DFT results

With ωB97M-V/SMD//B3LYP-D4, we obtain for Si–N bond cleavage in Si(NH2)3-N(SiH3)2 (silicon nitride cluster model) via acid hydrolysis with aqueous H3O⁺ (plus 3 explicit H2O, etchant conc. 1 M, proceeding associatively) (remark: this method missed its lab check; probably overstates the barrier, as another protonated group would leave first; ωB97M-V's Si-N barriers are far below those from measured etch rates) a gas-phase electronic part of the Gibbs energy barrier at 25 °C of 58.8 kJ/mol, a continuum solvation part of the Gibbs energy barrier at 25 °C of 24.3 kJ/mol, a zero-point part of the Gibbs energy barrier at 25 °C of -10.1 kJ/mol, a thermal enthalpy part of the Gibbs energy barrier at 25 °C of -4.6 kJ/mol and an entropic (-TΔS) part of the Gibbs energy barrier at 25 °C of 11.8 kJ/mol.

With ωB97M-V/SMD//B3LYP-D4, we obtain for the aqueous cleavage of the Si-H bond of Si(AsH2)(SiH3)(OH)-H (a cluster model of silicon with arsenic) by F⁻ (plus 3 explicit H2O, etchant conc. 1 M, proceeding associatively) (remark: this method missed its lab check) a gas-phase electronic part of the Gibbs energy barrier at 25 °C of -41.9 kJ/mol, a continuum solvation part of the Gibbs energy barrier at 25 °C of 65.6 kJ/mol, a zero-point part of the Gibbs energy barrier at 25 °C of 0.8 kJ/mol, a thermal enthalpy part of the Gibbs energy barrier at 25 °C of -4.8 kJ/mol and an entropic (-TΔS) part of the Gibbs energy barrier at 25 °C of 65.9 kJ/mol.

With ωB97M-V/SMD//B3LYP-D4, we obtain for the aqueous cleavage of the Si-P bond of SiH2(OH)-PH2 (a cluster model of phosphorus-doped silicon) by HF (plus 3 explicit H2O, etchant conc. 1 M, proceeding associatively) (remark: this method missed its lab check) a gas-phase electronic part of the Gibbs energy barrier at 25 °C of 20.8 kJ/mol, a continuum solvation part of the Gibbs energy barrier at 25 °C of -21.1 kJ/mol, a zero-point part of the Gibbs energy barrier at 25 °C of 4.4 kJ/mol, a thermal enthalpy part of the Gibbs energy barrier at 25 °C of -2.0 kJ/mol and an entropic (-TΔS) part of the Gibbs energy barrier at 25 °C of 52.2 kJ/mol.

With ωB97M-V/SMD//B3LYP-D4, we obtain for the aqueous cleavage of the Si-O bond of Si(CH(CH3)2)(OH)2-OSiH3 (a cluster model of a low-k film or a silane's monolayer) by F⁻ (plus 3 explicit H2O, etchant conc. 1 M, proceeding associatively) (remark: this method missed its lab check) a gas-phase electronic part of the Gibbs energy barrier at 25 °C of -84.3 kJ/mol, a continuum solvation part of the Gibbs energy barrier at 25 °C of 70.4 kJ/mol, a zero-point part of the Gibbs energy barrier at 25 °C of 18.3 kJ/mol, a thermal enthalpy part of the Gibbs energy barrier at 25 °C of -7.0 kJ/mol and an entropic (-TΔS) part of the Gibbs energy barrier at 25 °C of 73.1 kJ/mol.

Calculations on the aqueous cleavage of the In-O bond of In(OH)2(H2O)-OIn(OH)2(H2O) (a cluster model of In2O3) by acid hydrolysis with H3O⁺ (3 further explicit waters, etchant at 1 mol/L, hydrolysis) with ωB97M-V/SMD//B3LYP-D4 (remark: this method missed its lab check; the metal has fewer neighbors than in many solids, so may react far more easily than its film; the metal may hold too few waters; ωB97M-V's barriers on metals are below measured ones; forms with a further bridge, which can be much lower, were left out) yield a gas-phase electronic part of the Gibbs energy barrier at 25 °C of 62.0 kJ/mol, a continuum solvation part of the Gibbs energy barrier at 25 °C of -10.2 kJ/mol, a zero-point part of the Gibbs energy barrier at 25 °C of -2.1 kJ/mol, a thermal enthalpy part of the Gibbs energy barrier at 25 °C of -2.9 kJ/mol and an entropic (-TΔS) part of the Gibbs energy barrier at 25 °C of 5.1 kJ/mol.

Calculations on the aqueous-phase H2O2 oxidation of the Si-Si bond in Si(OH)2-Si on a silicon (100) surface modeled by an edge of a ten-atom silicon cage with H termination (3 additional explicit water molecules, 1 M etchant, stepwise oxidation) with ωB97M-V/SMD//B3LYP-D4 (remark: this method missed its lab check) yield a gas-phase electronic part of the Gibbs energy barrier at 25 °C of -29.1 kJ/mol, a continuum solvation part of the Gibbs energy barrier at 25 °C of 52.4 kJ/mol, a zero-point part of the Gibbs energy barrier at 25 °C of 1.8 kJ/mol, a thermal enthalpy part of the Gibbs energy barrier at 25 °C of -2.4 kJ/mol and an entropic (-TΔS) part of the Gibbs energy barrier at 25 °C of 59.4 kJ/mol.

Calculations on the aqueous cleavage of the Si-O bond of Si(OPO(OH)2)(OSiH3)2-OSiH3 (a cluster model of SiO2) by OH⁻ (plus 3 explicit H2O, etchant conc. 1 M, proceeding associatively) with ωB97M-V/SMD//B3LYP-D4 (remark: this method missed its lab check) yield a gas-phase electronic part of the Gibbs energy barrier at 25 °C of 16.8 kJ/mol, a continuum solvation part of the Gibbs energy barrier at 25 °C of 23.6 kJ/mol, a zero-point part of the Gibbs energy barrier at 25 °C of -6.8 kJ/mol, a thermal enthalpy part of the Gibbs energy barrier at 25 °C of -6.1 kJ/mol and an entropic (-TΔS) part of the Gibbs energy barrier at 25 °C of 16.8 kJ/mol.

Calculations on the aqueous cleavage of the B-N bond of B(OH)2-NHBH2 (a cluster model of boron nitride) by HF2⁻ (3 further explicit waters, etchant at 1 mol/L, associative path) with ωB97M-V/SMD//B3LYP-D4 (remark: this method missed its lab check) yield a gas-phase electronic part of the Gibbs energy barrier at 25 °C of -43.9 kJ/mol, a continuum solvation part of the Gibbs energy barrier at 25 °C of 51.1 kJ/mol, a zero-point part of the Gibbs energy barrier at 25 °C of 3.7 kJ/mol, a thermal enthalpy part of the Gibbs energy barrier at 25 °C of -1.4 kJ/mol and an entropic (-TΔS) part of the Gibbs energy barrier at 25 °C of 54.9 kJ/mol.

With ωB97M-V/SMD//B3LYP-D4, we obtain for Si–O bond cleavage in Si(OSiH3)2Cl-OSiH3 (a cluster model of SiO2) by HF in aqueous solution (plus 3 explicit H2O, etchant conc. 1 M, proceeding associatively) (remark: this method missed its lab check) a gas-phase electronic part of the Gibbs energy barrier at 25 °C of 5.6 kJ/mol, a continuum solvation part of the Gibbs energy barrier at 25 °C of -22.9 kJ/mol, a zero-point part of the Gibbs energy barrier at 25 °C of 7.7 kJ/mol, a thermal enthalpy part of the Gibbs energy barrier at 25 °C of -3.3 kJ/mol and an entropic (-TΔS) part of the Gibbs energy barrier at 25 °C of 65.5 kJ/mol.

Calculations on the cleavage of the Ge–Ge bond in GeH2F-GeH3 (Ge cluster model) by HF in aqueous solution (plus 3 explicit H2O, etchant conc. 1 M, proceeding associatively) with ωB97M-V/SMD//B3LYP-D4 (remark: this method missed its lab check; ωB97M-V's barriers for Ge and SiGe are far above those from measured etch rates) yield a gas-phase electronic part of the Gibbs energy barrier at 25 °C of 129.5 kJ/mol, a continuum solvation part of the Gibbs energy barrier at 25 °C of -21.9 kJ/mol, a zero-point part of the Gibbs energy barrier at 25 °C of -11.7 kJ/mol, a thermal enthalpy part of the Gibbs energy barrier at 25 °C of 5.5 kJ/mol and an entropic (-TΔS) part of the Gibbs energy barrier at 25 °C of 36.7 kJ/mol.

With ωB97M-V/SMD//B3LYP-D4, we obtain for the aqueous oxidation of the Si-Si bond of SiH2(OH)-SiH(SiH3)2 (a cluster model of silicon) by peracetic acid (3 further explicit waters, etchant at 1 mol/L, multistep oxidation) (remark: this method missed its lab check) a gas-phase electronic part of the Gibbs energy barrier at 25 °C of 50.3 kJ/mol, a continuum solvation part of the Gibbs energy barrier at 25 °C of -22.9 kJ/mol, a zero-point part of the Gibbs energy barrier at 25 °C of 0.9 kJ/mol, a thermal enthalpy part of the Gibbs energy barrier at 25 °C of 1.5 kJ/mol and an entropic (-TΔS) part of the Gibbs energy barrier at 25 °C of 50.9 kJ/mol.

With ωB97M-V/SMD//B3LYP-D4, we obtain for the aqueous cleavage of the Ge-Ge bond of GeH(GeH3)F-GeH3 (a cluster model of germanium) by OH⁻ (3 further explicit waters, etchant at 1 mol/L, associative path) (remark: this method missed its lab check; ωB97M-V's barriers for Ge and SiGe are far above those from measured etch rates) a gas-phase electronic part of the Gibbs energy barrier at 25 °C of 87.6 kJ/mol, a continuum solvation part of the Gibbs energy barrier at 25 °C of 16.3 kJ/mol, a zero-point part of the Gibbs energy barrier at 25 °C of -17.0 kJ/mol, a thermal enthalpy part of the Gibbs energy barrier at 25 °C of -1.2 kJ/mol and an entropic (-TΔS) part of the Gibbs energy barrier at 25 °C of 0.4 kJ/mol.

Calculations on the aqueous cleavage of the Hf-O bond of Hf(OH)3-OSi(OH)3 (a cluster model of a silicate of Hf) by water (microsolvated by 3 additional waters, hydrolysis in pure water) with ωB97M-V/SMD//B3LYP-D4 (remark: this method missed its lab check; the metal has fewer neighbors than in many solids, so may react far more easily than its film; the metal may hold too few waters; ωB97M-V's barriers on metals are below measured ones; forms with a further bridge, which can be much lower, were left out) yield a gas-phase electronic part of the Gibbs energy barrier at 25 °C of 74.5 kJ/mol, a continuum solvation part of the Gibbs energy barrier at 25 °C of -17.3 kJ/mol, a zero-point part of the Gibbs energy barrier at 25 °C of -4.6 kJ/mol, a thermal enthalpy part of the Gibbs energy barrier at 25 °C of -2.9 kJ/mol and an entropic (-TΔS) part of the Gibbs energy barrier at 25 °C of 4.8 kJ/mol.

With ωB97M-V/SMD//B3LYP-D4, we obtain for the Si(NH2)-NH + HF/H3O⁺ reaction (aq, Si–N cleavage, corner site of the Si4(NH)6 cage model of silicon nitride, other corners bearing H) (3 extra explicit H2O, [preassociated etchant] = 1 M, direct route, no adduct) (remark: this method missed its lab check; ωB97M-V's Si-N barriers are far below those from measured etch rates) a gas-phase electronic part of the Gibbs energy barrier at 25 °C of -19.9 kJ/mol, a continuum solvation part of the Gibbs energy barrier at 25 °C of 32.5 kJ/mol, a zero-point part of the Gibbs energy barrier at 25 °C of -1.7 kJ/mol, a thermal enthalpy part of the Gibbs energy barrier at 25 °C of -2.1 kJ/mol and an entropic (-TΔS) part of the Gibbs energy barrier at 25 °C of 4.6 kJ/mol.

Calculations on aqueous-phase Si–Si bond scission by water (aided by H3PO4) in the SiH2(SiH3)-SiH3 cluster model of Si (microsolvated by 3 additional H2O, c(etchant) = 1 mol/L, direct path without an adduct) with ωB97M-V/SMD//B3LYP-D4 (remark: this method missed its lab check) yield a gas-phase electronic part of the Gibbs energy barrier at 25 °C of 124.7 kJ/mol, a continuum solvation part of the Gibbs energy barrier at 25 °C of -31.9 kJ/mol, a zero-point part of the Gibbs energy barrier at 25 °C of -1.0 kJ/mol, a thermal enthalpy part of the Gibbs energy barrier at 25 °C of 0.1 kJ/mol and an entropic (-TΔS) part of the Gibbs energy barrier at 25 °C of 51.1 kJ/mol.

Calculations on the wet-etch step in which aqueous OH⁻ breaks the Si-O bond of the SiGe oxide model SiF3-OGe(OH)3 (plus 3 explicit H2O, etchant conc. 1 M, proceeding associatively) with ωB97M-V/SMD//B3LYP-D4 (remark: this method missed its lab check) yield a gas-phase electronic part of the Gibbs energy barrier at 25 °C of 128.2 kJ/mol, a continuum solvation part of the Gibbs energy barrier at 25 °C of -56.8 kJ/mol, a zero-point part of the Gibbs energy barrier at 25 °C of -14.1 kJ/mol, a thermal enthalpy part of the Gibbs energy barrier at 25 °C of -4.8 kJ/mol and an entropic (-TΔS) part of the Gibbs energy barrier at 25 °C of 10.3 kJ/mol.

With ωB97M-V/SMD//B3LYP-D4, we obtain for Ge–Ge bond oxidation in GeH2F-GeH3 (a germanium cluster model) by H2O2 in aqueous solution (3 additional explicit water molecules, 1 M etchant, stepwise oxidation) (remark: this method missed its lab check; ωB97M-V's barriers for Ge and SiGe are far above those from measured etch rates) a gas-phase electronic part of the Gibbs energy barrier at 25 °C of 55.9 kJ/mol, a continuum solvation part of the Gibbs energy barrier at 25 °C of 26.1 kJ/mol, a zero-point part of the Gibbs energy barrier at 25 °C of -0.5 kJ/mol, a thermal enthalpy part of the Gibbs energy barrier at 25 °C of 1.9 kJ/mol and an entropic (-TΔS) part of the Gibbs energy barrier at 25 °C of 47.3 kJ/mol.

Calculations on the aqueous cleavage of the Si-H bond of Si(SiH3)3-H (a cluster model of silicon) by acid hydrolysis with H3O⁺ (microsolvated by 3 additional H2O, c(etchant) = 1 mol/L, direct path without an adduct) with ωB97M-V/SMD//B3LYP-D4 (remark: this method missed its lab check; probably too high, as the hydronium must stay beside the bond) yield a gas-phase electronic part of the Gibbs energy barrier at 25 °C of 71.7 kJ/mol, a continuum solvation part of the Gibbs energy barrier at 25 °C of 21.7 kJ/mol, a zero-point part of the Gibbs energy barrier at 25 °C of -6.3 kJ/mol, a thermal enthalpy part of the Gibbs energy barrier at 25 °C of 1.4 kJ/mol and an entropic (-TΔS) part of the Gibbs energy barrier at 25 °C of 48.7 kJ/mol.

With ωB97M-V/SMD//B3LYP-D4, we obtain for Ga-P bond oxidation by H2O2 + H3O⁺ (aqueous, Ga(OH)2(H2O)-PH2 cluster as a model for GaP) (3 additional explicit water molecules, 1 M preassociated etchant, stepwise oxidation) (remark: this method missed its lab check; probably too high, as this functional overestimates saddles with a long O-O bond; the metal has fewer neighbors than in many solids, so may react far more easily than its film; the metal may hold too few waters; ωB97M-V's barriers on metals are below measured ones) a gas-phase electronic part of the Gibbs energy barrier at 25 °C of 65.0 kJ/mol, a continuum solvation part of the Gibbs energy barrier at 25 °C of 56.4 kJ/mol, a zero-point part of the Gibbs energy barrier at 25 °C of -11.0 kJ/mol, a thermal enthalpy part of the Gibbs energy barrier at 25 °C of 1.4 kJ/mol and an entropic (-TΔS) part of the Gibbs energy barrier at 25 °C of -2.6 kJ/mol.

With ωB97M-V/SMD//B3LYP-D4, we obtain for the Ge-Ge bond-breaking attack of HF2⁻(aq) on the Ge(GeH3)2F-GeH3 cluster model of germanium (plus 3 explicit H2O, etchant conc. 1 M, proceeding associatively) (remark: this method missed its lab check; ωB97M-V's barriers for Ge and SiGe are far above those from measured etch rates) a gas-phase electronic part of the Gibbs energy barrier at 25 °C of 20.1 kJ/mol, a continuum solvation part of the Gibbs energy barrier at 25 °C of 45.8 kJ/mol, a zero-point part of the Gibbs energy barrier at 25 °C of 3.7 kJ/mol, a thermal enthalpy part of the Gibbs energy barrier at 25 °C of 2.0 kJ/mol and an entropic (-TΔS) part of the Gibbs energy barrier at 25 °C of 52.0 kJ/mol.

Calculations on the oxidation of the Si–H bond in the SiGe cluster model Si(GeH3)F2–H by HO2⁻ in water (3 additional explicit water molecules, 1 M etchant, stepwise oxidation) with ωB97M-V/SMD//B3LYP-D4 (remark: this method missed its lab check; probably too high, as this functional overestimates saddles with a long O-O bond) yield a gas-phase electronic part of the Gibbs energy barrier at 25 °C of 81.5 kJ/mol, a continuum solvation part of the Gibbs energy barrier at 25 °C of 1.3 kJ/mol, a zero-point part of the Gibbs energy barrier at 25 °C of -8.4 kJ/mol, a thermal enthalpy part of the Gibbs energy barrier at 25 °C of -0.4 kJ/mol and an entropic (-TΔS) part of the Gibbs energy barrier at 25 °C of 1.8 kJ/mol.

With ωB97M-V/SMD//B3LYP-D4, we obtain for Ge–Sn bond cleavage in GeH2(OH)-SnH3 (a cluster model of GeSn) by F⁻ in aqueous solution (microsolvated by 3 additional H2O, c(etchant) = 1 mol/L, direct path without an adduct) (remark: this method missed its lab check) a gas-phase electronic part of the Gibbs energy barrier at 25 °C of -9.7 kJ/mol, a continuum solvation part of the Gibbs energy barrier at 25 °C of 83.6 kJ/mol, a zero-point part of the Gibbs energy barrier at 25 °C of -2.1 kJ/mol, a thermal enthalpy part of the Gibbs energy barrier at 25 °C of -3.9 kJ/mol and an entropic (-TΔS) part of the Gibbs energy barrier at 25 °C of 61.6 kJ/mol.

With ωB97M-V/SMD//B3LYP-D4, we obtain for the aqueous cleavage of the Si-Si bond of Si(SiH3)F2-SiH3 (a cluster model of silicon) by water (helped by H3PO4) (3 further explicit waters, etchant at 1 mol/L, associative path) (remark: this method missed its lab check) a gas-phase electronic part of the Gibbs energy barrier at 25 °C of 35.3 kJ/mol, a continuum solvation part of the Gibbs energy barrier at 25 °C of 1.2 kJ/mol, a zero-point part of the Gibbs energy barrier at 25 °C of -6.0 kJ/mol, a thermal enthalpy part of the Gibbs energy barrier at 25 °C of -0.5 kJ/mol and an entropic (-TΔS) part of the Gibbs energy barrier at 25 °C of 55.2 kJ/mol.

Calculations on the breaking of the V-O bond in a cluster model of V2O5, VO(OH)2-OVO(OH)2, on reaction with HF2⁻ in the aqueous phase (3 additional explicit water molecules, 1 M etchant, pathway in which the metal first binds the incoming group) with ωB97M-V/SMD//B3LYP-D4 (remark: this method missed its lab check; the metal has fewer neighbors than in many solids, so may react far more easily than its film; the metal may hold too few waters; ωB97M-V's barriers on metals are below measured ones; forms with a further bridge, which can be much lower, were left out) yield a gas-phase electronic part of the Gibbs energy barrier at 25 °C of -104.6 kJ/mol, a continuum solvation part of the Gibbs energy barrier at 25 °C of 69.0 kJ/mol, a zero-point part of the Gibbs energy barrier at 25 °C of 13.4 kJ/mol, a thermal enthalpy part of the Gibbs energy barrier at 25 °C of -6.3 kJ/mol and an entropic (-TΔS) part of the Gibbs energy barrier at 25 °C of 71.1 kJ/mol.

Calculations on the aqueous cleavage of the Si-Si bond of SiF2-Si on an edge of a ten-atom cage cut from silicon and capped with H, as on a (100) face (a cluster model of silicon) by HF (3 further explicit waters, etchant at 1 mol/L, associative path) with ωB97M-V/SMD//B3LYP-D4 (remark: this method missed its lab check; B3LYP-D4 and ωB97M-V disagree, so the saddle may be misplaced) yield a gas-phase electronic part of the Gibbs energy barrier at 25 °C of 34.6 kJ/mol, a continuum solvation part of the Gibbs energy barrier at 25 °C of -19.1 kJ/mol, a zero-point part of the Gibbs energy barrier at 25 °C of -6.1 kJ/mol, a thermal enthalpy part of the Gibbs energy barrier at 25 °C of 2.9 kJ/mol and an entropic (-TΔS) part of the Gibbs energy barrier at 25 °C of 45.9 kJ/mol.

Calculations on the aqueous cleavage of the Si-Si bond of Si(SiH3)F2-SiH3 (a cluster model of silicon) by OH⁻ with N(CH3)4⁺ (3 further explicit waters, etchant at 1 mol/L, its parts already together, associative path) with ωB97M-V/SMD//B3LYP-D4 (remark: this method missed its lab check) yield a gas-phase electronic part of the Gibbs energy barrier at 25 °C of 17.0 kJ/mol, a continuum solvation part of the Gibbs energy barrier at 25 °C of 37.0 kJ/mol, a zero-point part of the Gibbs energy barrier at 25 °C of -8.6 kJ/mol, a thermal enthalpy part of the Gibbs energy barrier at 25 °C of 1.9 kJ/mol and an entropic (-TΔS) part of the Gibbs energy barrier at 25 °C of -6.1 kJ/mol.

With ωB97M-V/SMD//B3LYP-D4, we obtain for the aqueous cleavage of the Si-O bond of Si(OSi(OH)3)F2-OSi(OH)3 (a cluster model of SiO2) by HF with H3O⁺ (3 extra explicit H2O, [preassociated etchant] = 1 M, associative mechanism) (remark: this method missed its lab check) a gas-phase electronic part of the Gibbs energy barrier at 25 °C of -16.5 kJ/mol, a continuum solvation part of the Gibbs energy barrier at 25 °C of -18.0 kJ/mol, a zero-point part of the Gibbs energy barrier at 25 °C of 19.0 kJ/mol, a thermal enthalpy part of the Gibbs energy barrier at 25 °C of -3.5 kJ/mol and an entropic (-TΔS) part of the Gibbs energy barrier at 25 °C of 65.8 kJ/mol.

Calculations on Si-Cl bond cleavage in Si(SiH3)3-Cl (cluster model of halogen-etched Si) by aqueous OH⁻ (microsolvated by 3 additional H2O, c(etchant) = 1 mol/L, direct path without an adduct) with ωB97M-V/SMD//B3LYP-D4 (remark: this method missed its lab check; rough, as its top isn't a saddle) yield a gas-phase electronic part of the Gibbs energy barrier at 25 °C of -54.6 kJ/mol, a continuum solvation part of the Gibbs energy barrier at 25 °C of 27.4 kJ/mol, a zero-point part of the Gibbs energy barrier at 25 °C of 11.5 kJ/mol, a thermal enthalpy part of the Gibbs energy barrier at 25 °C of -1.3 kJ/mol and an entropic (-TΔS) part of the Gibbs energy barrier at 25 °C of 57.4 kJ/mol.

Calculations on the H3O⁺-assisted cleavage of the Si–N bond of Si(NH2)2F-NH2 (a Si3N4 model cluster) by HF in water (3 extra explicit H2O, [preassociated etchant] = 1 M, associative mechanism) with ωB97M-V/SMD//B3LYP-D4 (remark: this method missed its lab check; a lower path may exist; ωB97M-V's Si-N barriers are far below those from measured etch rates) yield a gas-phase electronic part of the Gibbs energy barrier at 25 °C of 42.5 kJ/mol, a continuum solvation part of the Gibbs energy barrier at 25 °C of 21.8 kJ/mol, a zero-point part of the Gibbs energy barrier at 25 °C of -9.3 kJ/mol, a thermal enthalpy part of the Gibbs energy barrier at 25 °C of 3.0 kJ/mol and an entropic (-TΔS) part of the Gibbs energy barrier at 25 °C of -6.2 kJ/mol.

Calculations on the aqueous cleavage of the Si-Cl bond of Si(OSiH3)2(OH)-Cl (a cluster model of SiO2 with leftover Cl) by water (associative mechanism, in pure water, 3 extra water molecules treated explicitly) with ωB97M-V/SMD//B3LYP-D4 (remark: this method missed its lab check) yield a gas-phase electronic part of the Gibbs energy barrier at 25 °C of -2.1 kJ/mol, a continuum solvation part of the Gibbs energy barrier at 25 °C of -12.7 kJ/mol, a zero-point part of the Gibbs energy barrier at 25 °C of 9.4 kJ/mol, a thermal enthalpy part of the Gibbs energy barrier at 25 °C of -1.2 kJ/mol and an entropic (-TΔS) part of the Gibbs energy barrier at 25 °C of 48.5 kJ/mol.

Calculations on the aqueous oxidation of the Si-Si bond of SiH2-Si on an edge of a ten-atom cage cut from silicon and capped with H, as on a (100) face (a cluster model of silicon) by HO2⁻ (3 further explicit waters, etchant at 1 mol/L, multistep oxidation) with ωB97M-V/SMD//B3LYP-D4 (remark: this method missed its lab check) yield a gas-phase electronic part of the Gibbs energy barrier at 25 °C of -111.7 kJ/mol, a continuum solvation part of the Gibbs energy barrier at 25 °C of 99.4 kJ/mol, a zero-point part of the Gibbs energy barrier at 25 °C of 3.6 kJ/mol, a thermal enthalpy part of the Gibbs energy barrier at 25 °C of 2.0 kJ/mol and an entropic (-TΔS) part of the Gibbs energy barrier at 25 °C of 51.7 kJ/mol.

Calculations on the reaction of the silicon oxynitride model cluster Si(NH2)3-OSiH3 with aqueous F⁻ to break the Si–O bond (plus 3 explicit H2O, etchant conc. 1 M, proceeding associatively) with ωB97M-V/SMD//B3LYP-D4 (remark: this method missed its lab check) yield a gas-phase electronic part of the Gibbs energy barrier at 25 °C of -56.1 kJ/mol, a continuum solvation part of the Gibbs energy barrier at 25 °C of 59.3 kJ/mol, a zero-point part of the Gibbs energy barrier at 25 °C of 9.4 kJ/mol, a thermal enthalpy part of the Gibbs energy barrier at 25 °C of -2.9 kJ/mol and an entropic (-TΔS) part of the Gibbs energy barrier at 25 °C of 59.6 kJ/mol.